We ran GGA-PBEsol on Co4 Hf1 Si4 Zr1 in Cmmm and found that its theoretical VBM–CBM gap is 0.00 eV.